When the H interstitial near the SiO2/4H-SiC(1-100) interface (depth of 0.9 Å in amorphous SiO2 from interface 1, 1 O neighbor(s) in charge state +1, 1 O neighbor(s) in charge state -1) is calculated with hybrid DFT (HSE06) (remark: one site in one model; shallow levels aren't counted; the H stays a proton, with its electrons on the stack's own atoms), the equilibrium defect charge at E_F − E_V = 0, referenced to the 4H-SiC valence band is 1 e and the stable defect charge in the n-type limit (E_F = E_CBM) of 4H-SiC is -1 e.